Calculated properties

Formula & Symmetry & System & Method & Remark & Surface energy [J/m²] \\
\hline
ThCr2Si2-type BaZn$_2$P$_2$(101) slab & - & 11.4 Å film & GGA-PBEsol & - & 0.74 \\
ScGaAlN$_3$(010) slab & Imm2, No. 44 & 8.8 Å film & r²SCAN & doubtful: it includes the strain energy of another functional's geometry & 1.15 \\